Calculations on W/Ag(110) (single adatom) with transition-state theory on r²SCAN+rVV10 (remark: this method missed its lab check on barriers; the adatom is metastable, as it's lower once it enters or rearranges the surface; the prefactor is assumed, and may be tenfold off) yield a rate constant k_ex(25 °C) per path for exchange with a surface atom of 2.7e+10 s⁻¹ and a rate constant k_ex(100 °C) per path for exchange with a surface atom of 6.6e+10 s⁻¹.